HSE06 on r2SCAN geometries gives an O atom (neighbours Ga at 1.83 Å (which has 4 O), Zn at 1.89 Å (4 O), Ga at 2.00 Å (4 O), In at 2.65 Å (6 O); 2.06 Å from the defect) at an O vacancy (charge +2; the missing O was bonded to 2 Ga and 1 Zn; nearest metals Ga at 1.9 Å, Zn at 1.9 Å, Ga at 2.0 Å, Zn at 3.2 Å and Zn at 3.3 Å) in amorphous InGaZnO4 quenched at 3 K/ps (remark: such values missed their lab check; a learned potential made the glass) a quadrupole coupling C_Q of ¹⁷O of 4.83 MHz and a field-gradient asymmetry η of 0.65.

r2SCAN with semicore states gives an O atom (bonded to 2 In and 2 Ga at 1.94 to 2.23 Å) in amorphous In-Ga mixed oxide with a molar In-to-Ga ratio of 2:1 (pristine, quenched model 2) (remark: such values missed their lab check; a learned potential made the glass; the sign means little, as η is near 1) a quadrupole coupling C_Q of ¹⁷O of 1.11 MHz.